Computed values

Within r2SCAN+rVV10, Hf(NMe2)4 adsorbed on bare β-Si3N4(10-10) (molecularly adsorbed at 0.76 per nm²) (remark: at best metastable, as a reacted form is lower in r2SCAN+rVV10; a bond of the surface opens) is found to have a net Bader charge on the adsorbate of 0.01 e and a vacuum level shift on adsorption of -2.41 eV.
An In atom (bonded to 6 O and 1 H; to 6 O without the defect; 1.86 Å from the defect) at interstitial H (charge -1; as H on metal; nearest metals Zn at 1.7 Å, In at 1.9 Å, Zn at 2.2 Å, In at 2.5 Å and Zn at 2.9 Å) in indium zinc oxide (amorphous, 1 In per 3 Zn) was studied in HSE06 on r2SCAN geometries (remark: such values missed their lab check, which had only other elements; a learned potential made the glass; usually not the lowest form at this charge), where its quadrupole coupling C_Q of ¹¹⁵In equals 216 MHz.
Within transition-state theory with Eckart tunneling on r2SCAN-D4//ωB97X-D3(BJ), the gas-phase protolysis Mo(N(CH3)2)4 + (CH3)3CNH2 → Mo((CH3)3CNH)(N(CH3)2)3 + HN(CH3)2 (remark: the same calculation in ωB97M-V missed its lab check on rates; part of the path wasn't followed, so the barrier may be higher) is found to have a log10 of the rate constant in cm³ molecule⁻¹ s⁻¹ (100 °C, high-pressure limit) of -26.8, a log10 of the rate constant in cm³ molecule⁻¹ s⁻¹ (200 °C, high-pressure limit) of -24.5, a log10 of the rate constant in cm³ molecule⁻¹ s⁻¹ (300 °C, high-pressure limit) of -22.9 and a log10 of the rate constant in cm³ molecule⁻¹ s⁻¹ (400 °C, high-pressure limit) of -21.8.
Within HSE06 on r2SCAN geometries, an O atom (bonded to 2 Ga and 1 Zn at 1.83 to 1.88 Å) in gallium zinc oxide (amorphous, 1 Ga per 2 Zn) (defect-free, melt-quenched sample 5) (remark: such values missed their lab check; a learned potential made the glass) is found to have a quadrupole coupling C_Q of ¹⁷O of 6.02 MHz.
The Ti-H pair (Ti_Hf–Hᵢ) in o-hafnium dioxide (Pca2₁) (charge -3, spin 1, about C1 symmetry, nucleus: O with 3 Hf at 2.11 to 2.18 Å and 1 Ti at 2.18 Å, 2.18 Å from the atom with the most spin) was studied in DD-PBE0 on HSE06 geometries (remark: the electron may be partly the host's own), where its isotropic ¹⁷O hyperfine coupling a equals 2.26 MHz, its axial ¹⁷O hyperfine coupling b (A∥ = a + 2b) equals 0.53 MHz, its quadrupole coupling eQVzz/h of ¹⁷O equals -1.46 MHz and its net spin on the atom (in its Voronoi cell) equals 0.032 electrons.
A Zn atom (neighbours O at 1.91, 1.94, 1.98 and 2.02 Å; nearest metal Zn at 2.94 Å; 4.19 Å from the defect) at an O vacancy (charge +1; the missing O was bonded to 2 Ga and 2 Zn; nearest metals Zn at 1.8 Å, Zn at 1.8 Å, Ga at 2.1 Å, Ga at 2.4 Å and Ga at 3.5 Å) in amorphous Ga-Zn oxide (Ga:Zn = 2:1) was studied in LAK on r2SCAN geometries (remark: not checked against measurements; a learned potential made the glass; the isotropic part lacks core polarization; this form is never the stable one in HSE06), where its isotropic ⁶⁷Zn hyperfine coupling equals 24.6 MHz, its principal ⁶⁷Zn hyperfine value (smallest in size) equals 23.6 MHz, its principal ⁶⁷Zn hyperfine value (middle in size) equals 24.0 MHz and its principal ⁶⁷Zn hyperfine value (largest in size) equals 26.3 MHz.
substitutional carbon (C_O) near the interface in an amorphous SiO₂-on-InGaZnO₄ stack, both layers amorphous (distance from interface 2 into the amorphous InGaZnO₄: 6.4 Å) was studied in TASK (remark: one site in one model; one charge is only metastable; the glass itself may hold the carrier; includes a wider rearrangement of the stack; an unsure charge correction; the same calculation in HSE06 missed its lab check), where its transition level above valence band of amorphous InGaZnO4 (+5/+4) equals -0.26 eV and its transition level above valence band of amorphous InGaZnO4 (+4/+3) equals 2.81 eV.
the second transition state in the aqueous cleavage of the Si-As bond of SiF3-AsH2 (a cluster model of arsenic-doped silicon) by HF2⁻ (3 further explicit waters, etchant at 1 mol/L, associative path; at this point: Si-F forms and H transfer) was studied in B3LYP-D4/C-PCM, where its Si-As distance (bond to the leaving group) equals 2.429 Å, its magnitude of the imaginary frequency equals 115 cm-1, its Si-F distance (forming bond) equals 2.393 Å and its angle between the forming bond and the bond to the leaving group equals 83 degrees.
Within r2SCAN meta-GGA, an O atom (bonded to 1 In and 3 Zn; 3.00 Å from the defect) at an O vacancy (charge +2; the missing O was bonded to 2 In and 2 Zn; nearest metals Zn at 2.3 Å, In at 2.3 Å, In at 2.3 Å, Zn at 2.8 Å and Zn at 3.2 Å) in amorphous In-Ga-Zn-O (In:Ga:Zn = 1:1:2) (remark: such values missed their lab check; a learned potential made the glass) is found to have a quadrupole coupling C_Q of ¹⁷O of 1.00 MHz and a field-gradient asymmetry η of 0.78.
Si-Si bond cleavage in Si(OH)₃-SiF₃ (a cluster model of silicon) by HF in aqueous solution (3 additional explicit water molecules, 1 M etchant, associative mechanism) was studied in B3LYP-D4/C-PCM (remark: this method missed its lab check), where its Gibbs energy rise at 25 °C (between the two points that set ωB97M-V's barrier) equals 41.1 kJ/mol.
Within LAK on r2SCAN geometries, an O atom (bonded to 2 In and 2 Zn; 2.91 Å from the defect) at an O vacancy holding one H (charge -1; as H on metal; the missing O was bonded to 1 In, 1 Ga and 2 Zn; nearest metals Ga at 1.5 Å, Zn at 1.9 Å, In at 2.0 Å, Zn at 2.7 Å and Zn at 2.8 Å) in amorphous In-Ga-Zn oxide (In:Ga:Zn = 5:1:6) (remark: such values missed their lab check; a learned potential made the glass; it may ionize in a larger cell; metals trap two of the electrons, and in HSE06 such forms are almost never as stable as charge +1) is found to have a quadrupole coupling C_Q of ¹⁷O of 1.35 MHz.
the CoSi(100) slab with one Ir atom substituted at the Co site 0.9 Å below its Co/Si-terminated surface was studied in r2SCAN+rVV10 on rescaled rev-vdW-DF2 geometries (remark: the same calculation in rev-vdW-DF2 missed its lab check on pure metals; the slab may have a lower magnetic state), where its segregation energy (from the like site 4.3 Å deep, negative if this site is favored) equals -0.60 eV.
a short-circuited TaN(111)/Hf₀.₅Zr₀.₅O₂(001)/TaN(111) capacitor with a polar Pca2_1 film and Ta-terminated electrodes (8 cation planes thick, ordered alloy, rock-salt TaN strained to fit the film, abrupt single-domain model, polarization counted from cubic fluorite, with 1 O removed for each outermost cation at its top interface, polarized toward the top interface, at the interface that the polarization points toward) was studied in r2SCAN+rVV10 (remark: not checked against measurements; an electrode reconstructed; the film reconstructed here), where its areal density of contacts from the film's Zr to the electrode's Ta equals 17.7 per nm², its shortest length of contacts from the film's Zr to the electrode's Ta equals 2.79 Å, its mean length of contacts from the film's Zr to the electrode's Ta equals 3.42 Å, its areal density of contacts from the film's Hf to the electrode's Ta equals 15.1 per nm², its shortest length of contacts from the film's Hf to the electrode's Ta equals 2.88 Å and its mean length of contacts from the film's Hf to the electrode's Ta equals 3.30 Å.
Within LAK on r2SCAN geometries, an O atom (bonded to 2 In and 2 Zn; 2.77 Å from the defect) at an O vacancy holding two H (charge 0; as two H on metals; the missing O was bonded to 1 In and 3 Zn; nearest metals Zn at 1.9 Å, Zn at 2.0 Å, In at 2.1 Å, Zn at 2.7 Å and Zn at 2.9 Å) in amorphous In-Zn oxide (In:Zn = 1:2) (remark: such values missed their lab check; a learned potential made the glass; the sign means little, as η is near 1) is found to have a quadrupole coupling C_Q of ¹⁷O of 2.63 MHz.
A Ga vacancy (charge +3; 6.1 Å into the GaN from the interface at the Ga face (0001) of GaN; nearest its centre are N at 0.7 Å, N at 1.6 Å and N at 1.7 Å) in a stack of (0001) GaN capped with Al₂O₃ was studied in PBEsol on HSE06 geometries (remark: atoms' shifts narrowly missed their lab check; one small model of the interface; the glass has partly ordered; atoms move off their sites), where its initial-state Ga 2p binding-energy shift caused by the defect (one atom 3.1 Å from the defect's centre, the 2nd highest in value of 4 sorts there) equals 1.14 eV, its initial-state Ga 2p binding-energy shift caused by the defect (one atom 3.1 Å from the defect's centre, the highest in value of 4 sorts there) equals 1.50 eV, its initial-state Ga 2p binding-energy shift caused by the defect (one atom 3.2 Å from the defect's centre, the lower in value of 2 sorts there) equals 0.29 eV, its initial-state Ga 2p binding-energy shift caused by the defect (one atom 3.2 Å from the defect's centre, the higher in value of 2 sorts there) equals 1.07 eV, its initial-state N 1s binding-energy shift caused by the defect (one atom 3.2 Å from the defect's centre) equals 0.96 eV and its initial-state Ga 2p binding-energy shift caused by the defect (mean over 2 atoms 3.3 Å from the defect's centre) equals 1.19 eV.
Within ωB97X-D3(BJ), an intermediate of the gas-phase protolysis Co(EtCp)2 + HCl → Co(EtCp)Cl + EtCpH (doublet, whose only reacting bonds are the old Co-C and the new H-C; EtCpH: 1-ethylcyclopentadiene) is found to have a H-C distance (bond that the reaction forms) of 1.15 Å and a H-C Mayer bond order (bond that the reaction forms) of 0.76.
the reaction Mo(CH2CHCH2)Cp(CO)2* → Mo(CH2CHCH2)Cp(CO)* + CO* on Mo(321) precovered with 6.6 CO per nm² (1.67 nm² cell) was studied in harmonic transition-state theory on optB88-vdW//rev-vdW-DF2 (remark: the same calculation in rev-vdW-DF2 missed its lab check on clean surfaces' barriers; the saddle has no imaginary mode on a rigid slab; any barrier to entering the layer is left out; the saddle is mainly another motion than the bond's breaking; may be too fast, as any rise to the separated fragments isn't counted), where its log10 of the reaction probability per collision from the gas (300 °C, if the layer doesn't block it) equals 0.0.
One impact of a neutral 25 eV Ar atom on Si(100)-(2×1), with one H on each dimer atom, after adding 5.1 HCl per nm² (impinging along the normal, aimed 0.1 Å from the highest Si, with the line 1.65 Å from an Cl atom 1.1 Å over the top and 0.10 Å from an Si atom in the top level, surface at 0 K, depths below the host's highest atom (above it negative)) was studied in r2SCAN molecular dynamics (remark: one trajectory, not a mean), where its kinetic energy of the slab (at 45.7 fs) equals 14.02 eV, its kinetic energy of the slab (at 69.9 fs) equals 13.16 eV, its kinetic energy of the slab (at 92.1 fs) equals 8.40 eV, its kinetic energy of the slab (at 132.6 fs) equals 5.16 eV and its kinetic energy of the slab (at 580.8 fs) equals 3.18 eV.
the reaction HBr* → Br* + H* on Si-terminated Mo3Si(110) precovered with 7.4 Br per nm² (1.35 nm² cell) was studied in rev-vdW-DF2 (remark: this method missed its lab check on clean surfaces' barriers; the layer rearranges into a higher form than its reference, and a lower one may exist), where its activation barrier from the adsorbed reactant equals 1.03 eV, its reverse activation barrier from the separately adsorbed products equals 1.12 eV and its energy of the transition state relative to the gas-phase reactant equals 0.77 eV.
Mg substituting for Ti at the (131) twin boundary in C54 TiSi2 (most stable site, one solute atom per 0.73 nm², with a the shortest axis and c the longest) was studied in r2SCAN meta-GGA, where its shortest Mg-Si distance from the solute equals 2.54 Å, its shortest Mg-Ti distance from the solute equals 3.12 Å, its Bader charge of the Mg solute equals 1.62 e and its Voronoi volume of the Mg solute equals 15.0 Å³.
Within ωB97M-V//ωB97X-D3(BJ), the gas-phase reaction SiH₂IOH + H₂O → SiH₂(OH)₂ + HI is found to have a Eckart tunneling factor at the highest transition state (100 °C) of 1, a Eckart tunneling factor at the highest transition state (200 °C) of 1, a Eckart tunneling factor at the highest transition state (300 °C) of 1 and a Eckart tunneling factor at the highest transition state (400 °C) of 1.
Within r2SCAN meta-GGA, a vacancy of Ge next to interstitial O in zinc-blende SiGe (F-43m) (an ordered alloy, net spin 1 μB at charge -1 and 0 μB at charge -2) (remark: the same atoms are lower as another defect; such barriers missed their lab check, and real ones can be far lower) is found to have a classical capture barrier from the configuration-coordinate curves (electron capture at charge -1) of 0.00 eV, a Marcus capture barrier (electron capture at charge -1) of 0.00 eV and a Marcus capture barrier (hole capture at charge -2) of 0.54 eV.
An O atom (neighbours Ga at 1.91 Å (which has 5 O), In at 2.04 Å (5 O), In at 2.07 Å (5 O); 3.92 Å from the defect) at an O vacancy (charge +2; the missing O was bonded to 3 In and 1 Ga; nearest metals Ga at 1.8 Å, In at 2.1 Å, In at 2.1 Å, In at 2.6 Å and Ga at 3.8 Å) in indium gallium oxide (amorphous, 2 In per 1 Ga) was studied in r2SCAN with half a core hole (remark: such values missed their lab check; a learned potential made the glass; includes a lasting rearrangement of the glass), where its shift of the onset of the O K-edge absorption (relative to the same atom without the defect) equals -0.18 eV and its shift of the centroid of the O K-edge absorption (relative to the same atom without the defect) equals 0.07 eV.
Within r2SCAN-D4/SMD//B3LYP-D4 with 12 explicit outer waters, the aqueous equilibrium [Ge(OH)5]⁻ + C2H5NO2 ⇌ [Ge(C2H3NO2)(OH)3]⁻ + 2 H2O (ligand, in any protonation state: acetohydroxamate) (remark: not checked against measurements, and ωB97M-V/SMD's mean absolute error on binding constants is 2.5 log units) is found to have a log10 of the equilibrium constant at 25 °C of 5.4.